trigonal ZnGaAl (space group #156) | PBEsol | rigidity modulus 10 GPa | elastic modulus (E) 28 GPa
β-Ge3N4 | HSE06 | calculated bandgap energy 3.74 eV
cubic La3Cu3As4 (space group #220) | a learned potential, quasi-harmonic to first order, on a structure that the potential relaxed and DFT didn't | thermal expansion coefficient along the c axis at room temperature from a machine-learned potential 12.9 10⁻⁶/K
rhombohedral SrCd3O4 (space group #167), element: Sr | harmonic phonons in HSE06 (as a correction to r2SCAN's) | one-dimensional root-mean-square displacement of strontium at 0 K (HSE06) 0.0359 angstrom | one-dimensional root-mean-square displacement of strontium at 298 K (HSE06) 0.069 angstrom
tetragonal CsAg3Hg2SnAs4Se12 (space group #112) | Boltzmann equation in r2SCAN+rVV10 | wave-like tunneling fraction of the lattice thermal conductivity at room temperature from the Boltzmann transport equation with r2SCAN 52.00 % | ⟨Γ/ω⟩ (phonon BTE, r2SCAN, 300 K) 4.70 %
rhombohedral MgIn2SnO6 (space group #146) | HSEsol | magnetic moment 0.00 μ_B/atom
cubic Fe3Cu (space group #225) | revTPSS | magnetic moment 1.89 μ_B/atom
rhombohedral KSnSb (space group #160), temperature: 300 | r2SCAN | max. principal κL (300 K, BTE, r2SCAN) 3.07 W/m-K | directionally averaged lattice thermal conductivity κl at room temperature for a monoisotopic composition (Peierls–Boltzmann equation, r2SCAN) 2.57 W/m-K | r2SCAN BTE 4ph share of heat-carrying phonon scattering at room temperature 13.9 % | thermal-conductivity-weighted median phonon mean free path at room temperature from r2SCAN BTE calculations 29.2 nm | a-axis lattice thermal conductivity at room temperature (r2SCAN, phonon BTE) 3.07 W/m-K | lattice thermal conductivity along the b axis at room temperature (BTE, r2SCAN) 3.07 W/m-K